Calculated properties

We ran HSE on a two-dimensional crystal of SnAt2 (bilayer, one layer rotated by 180°, At directly above At) and found that its conduction band minimum below the vacuum level is 3.7 eV.
When CaSrO2 (R-3m) (1/1 SL) is calculated with DD-RSH-CAM, the calculated band-gap energy is 6.4 eV.
We ran HSEsol on GeSeS (P-4m2) (2/2 SL) and found that its absorption edge at α = 10 μm⁻¹ is 3.592 eV, its reflectance R at λ = 589 nm is 20.59 %, its optical constant n at 589 nm is 2.660, its extinction coefficient κ (λ = 589 nm) is 0.059, its optical constant n at 193 nm is 2.350 and its extinction coefficient κ (λ = 193 nm) is 2.079.
We ran MACE-MPA-0 (machine-learned potential) on Hf4Cr2ZnCd (Pmmm) (1 + 1 superlattice) and found that its heat of formation is 0.0 eV/atom.
As measured, Cr (Im-3m) has a = 2.881 Å (cubic, unreacted Cr layer in SiC/Cr/SiC diffusion bond, X-ray diffraction) and a density of 7.1 g/cm³ (bcc). We ran r²SCAN on Cr (Im-3m) and found that its a is 2.819 Å, its mass density is 7.706 g/cm^3, its average nearest-neighbor distance ⟨d_NN⟩ is 2.442 Å and its Cr–neighbour distance averaged over the 8 closest atoms is 2.442 Å.
When Rh2Ti3Zr3Hf4 (R-3m) (2/2 SL) is calculated with r²SCAN, the mass density is 9.458 g/cm^3, the average nearest-neighbor distance ⟨d_NN⟩ is 2.745 Å, the a is 5.745 Å, the unit-cell parameter c is 49.28 Å, the Ti–neighbour distance averaged over the 12 closest atoms is 2.956 Å and the Zr–neighbour distance averaged over the 12 closest atoms is 3.031 Å.
When Cu4Ni3Mo (P-4m2) is calculated with GGA-PBEsol, the density of states within about 0.4 eV of the Fermi energy is 0.991 states/eV per atom and the maximum local spin moment is 0.000 Bohr magnetons.
When Ti4ZnGaN2 (P-6m2) (1 + 1 superlattice) is calculated with LDA, the density of states within about 0.4 eV of the Fermi energy is 0.467 states/eV per atom.